Q: What does r²SCAN+SOC give for Pd₆AuLi (No. 123)?
A: The density of states within about 0.2 eV of the Fermi level is 0.971 states/eV per atom.

Task: estimate the GGA-PBEsol result for Fe₂CoPd₃Ni₂ (No. 160).
Answer: volume 12.4 Å³/atom